Calculated properties

We ran r2SCAN+rVV10 on ordered Mg₂.₅Zn₀.₅As₂ (P3m1, no. 156) and found that its volume is 20.4 Å³ per atom.
We ran DFT-r2SCAN on KBiSCl₂ (P2₁/m, no. 11) and found that its crystal density is 3.84 g/cc and its cohesive energy per atom is 3.06 eV/atom.